Computed values

At the LDA level, a (001)-oriented slab of Zn6Ag3Au2 (film thickness ~10 Å, plane indexed on the ordered lattice, Hg replacing the outermost Au atoms) shows a theoretical band-gap energy of 0.00 eV.
According to r²SCAN+SOC, tetragonal In3CuSr (I4mm) (remark: doubtful: it includes the strain energy of another functional's geometry) has a formation enthalpy of -0.39 eV atom⁻¹.
According to SevenNet-0 (machine-learned potential), a P atom occupying a C lattice site (next to 2 Ta and 4 Ti) in orthorhombic NbTaTi2C4 (Pmmm) (1 in every 16 substituted) has a substitution energy E_sub of 0.13 eV.
At the AM05+U level, an Au atom occupying a Mg lattice site (site 2 of 2) in rhombohedral WZnMg2O6 (R3) (1 in every 8 substituted) shows a theoretical widest band gap in the vicinity of the Fermi level of 1.392 eV and a theoretical energy gap between occupied and unoccupied states of 0.000 eV.